DFT results

rev-vdW-DF2 run on TaNbN2 [Imm2], (100) surface, 5.9 Å film finished: work function Φ = 4.44 eV
vdW-DF-cx run on tin monoxide [Pbcm], nanosheet, 1 layer thick finished: cleaving energy = 0.48 J/m^2
PBE run on Hf₂TiCN₂ [I4mm] finished: N(E) within ~0.4 eV of EF = 0.308 states/eV per atom
LAK run on SnPt₂S₂Te₂Se₂, nanosheet finished: EA = 4.26 eV
PBEsol run on Ga₂AlN₃ [Imm2], neutral V_N (next to 2 Al and 2 Ga), simulation box of 30 atoms finished: mean outward displacement of first-shell atoms from the defect site = -0.045 Å, largest atomic shift in the host crystal = 0.100 Å
TPSS run on MgPbSeTe [R3m] finished: theoretical maximum gap around the Fermi energy = 0.675 eV, theoretical gap between the highest occupied and lowest unoccupied levels = 0.675 eV
PBEsol run on Mg₂AsH [P4/mmm], Se_As, substitution level 1/8 finished: N(E) within ~0.4 eV of EF = 0.067 states/eV per atom
PBEsol run on TaFe [Pm-3m] finished: density = 14.17 g cm⁻³, average nearest-neighbor distance = 2.622 Å, average nearest-neighbor distance around Ta (CN = 8) = 2.622 Å, average nearest-neighbor distance around Fe (CN = 8) = 2.622 Å
r2SCAN run on AgCu₂Sn [Cmcm], neutral V_Sn, 32-atom cell, chemical potentials of the pure elements (remark: doubtful: it includes the strain energy of another functional's geometry) finished: formation enthalpy = 0.88 eV
PBEsol run on (110)-oriented Mo₅As₄ surface [I4/m], 13.5 Å thick film finished: work function Φ = 4.21 eV
r2SCAN run on Ag₃Au₂CuSn₆ [R3̄] finished: formation energy from the elements = -0.01 eV/atom
PBE+D3(BJ) run on Janus SnSSe, nanosheet, 3-layer (remark: doubtful) finished: VBM depth below vacuum = 5.67 eV